Calculations on MgLuCu2 (space group Fm-3m) with LDA yield a formation energy of -0.2 eV per atom.
Calculations on K$_3$H$_2$F (space group P-3m1, #164) with PBEsol+D3(BJ) yield an electron effective mass of 0.55 electron masses.
With r2SCAN, we obtain for InAsS$_4$ (space group I-4, #82) a density of 3.342 g/cm³, a mean distance to the nearest neighbour of 2.228 Å, a lattice constant a of 5.826 Å, a lattice constant c of 9.310 Å and a mean distance from the In site to its 4 nearest neighbours of 2.492 Å.
Calculations on Al$_3$PSb$_2$ (space group P3m1, #156) (uniaxial strain ∥ [0001]: +0.8%) with LC-ωPBE yield a calculated smallest direct gap of 5.441 eV.